Simulation summary

When Sn migration by the vacancy mechanism in IrO2 in P42/mnm (on Ir's site, paired with a vacancy of Ir, rich limits set by the pure elements or spontaneous vacancies, ignoring other compounds) is calculated with PBEsol on r²SCAN geometries (remark: the same calculation in r2SCAN missed its lab check; a structure wasn't relaxed in its final electronic state; diffusion in real samples may be far faster), the Q with thermal equilibrium vacancies (Ir-rich limit) is 7.68 eV and the Q with thermal equilibrium vacancies (O-rich limit) is 5.02 eV.
We ran transition-state theory on r²SCAN+rVV10 on the reaction Si-O + HCl → Si-Cl + H-O of one molecule with one Si-O bond in amorphous SiOCN with 11% H (modelled as Si40O40N18C10H14) (at one 1.63 Å bond picked for a low transition state and for a low product, with the attacked Si bonded to 4 O, and the leaving O to 2 Si at an angle of 144° to the bond) (remark: not checked against measurements; the glass is a bond-switching model; may be several orders of magnitude too high; no tunnelling or back reaction) and found that its common logarithm of the rate constant in s⁻¹ at T = 25 °C, given a molecule neighboring the bond is -3.8 and its log10 of the reaction rate per bond in s⁻¹ at 25 °C, in equilibrium with the gas at 1 bar is -3.8.